Computed values

r2SCAN gives amorphous Hf0.9La0.1O1.67N0.19 on 3C-SiC (remark: a learned potential made the glass; this method failed its lab check) a ρ (insulator) of 8.786 g cm⁻³ and a high-frequency dielectric constant of the insulator of 4.426.

r²SCAN+rVV10 predicts that a LiO(0001)/Ta2O5(100) junction has a work of separation of 0.58 J m⁻², a d_min (film–substrate) of 1.91 Å and an interface dipole barrier of -0.97 eV.

HSE06+SOC gives InAsSb (Sb content 87.5%)/InPSb (Sb content 81.25%), strained to InSb (001) (remark: a layer has next to no gap) a conduction band offset (InP0.1875Sb0.8125 relative to InAs0.125Sb0.875) of 0.023 eV, a valence band offset (InAs0.125Sb0.875 relative to InP0.1875Sb0.8125) of 0.019 eV, a theoretical band gap of InAs0.125Sb0.875 of -0.097 eV and a theoretical band gap of InP0.1875Sb0.8125 of -0.054 eV.

r²SCAN with HSE06 band edges predicts that TaPt2 on AlGaN2(10-10) (remark: this method failed its lab check) has an electron Schottky barrier of 1.71 eV and a hole Schottky barrier of 2.47 eV.

r²SCAN+rVV10 gives a LaPd3(100)/MgGeAs2(001) junction (remark: this method failed a lab check: work of separation) a work of separation of 2.73 J m⁻².

r²SCAN+rVV10 gives P63/mmc MoSe2(0001) on I4/mmm Ca4Sb2O(001) a work of separation of 0.43 J m⁻², a d_min (film–substrate) of 3.20 Å and an interface dipole barrier of 0.34 eV.

r²SCAN+rVV10 with HSE06 band edges gives the CuAlS2(101)/HfS2(0001) interface a valence band offset (CuAlS2 relative to HfS2) of 0.76 eV and a conduction band offset (CuAlS2 relative to HfS2) of 2.05 eV.

r²SCAN+rVV10 predicts that Sn(100) on Ti-terminated Ti2AlC(0001) (211 MAX structure) has an interface spacing of 2.33 Å.

r2SCAN predicts that Ni5Ga3 on Ge(111) has a specific interfacial energy of 0.69 J m⁻².

r²SCAN+rVV10 with HSE06 band edges gives CaSc2O4(101) covered by MoP2(010) (remark: this method failed a lab check: a barrier's change between two metals on one substrate) an electron Schottky barrier of 1.34 eV and a hole Schottky barrier of 3.86 eV.

a dielectric-dependent hybrid+SOC gives SrHf0.5Ti0.5O3/PbTiO3, strained to Sr0.5Pb0.5TiO3 (001) a valence band offset (SrHf0.5Ti0.5O3 relative to PbTiO3) of -1.332 eV, a theoretical band gap of SrHf0.5Ti0.5O3 of 4.778 eV and a theoretical band gap of PbTiO3 of 2.444 eV.

r²SCAN with HSE06 band edges gives TiRe on InAlAs2(001) (remark: this method failed its lab check) an electron Schottky barrier of 0.52 eV and a hole Schottky barrier of 0.84 eV.